1. TaVNi6 (space group Cmmm): WC (remark: doubtful: it includes the strain energy of another functional's geometry) ΔE_mix vs. I4/mmm TaNi3 and I4/mmm VNi3 12.42 meV per atom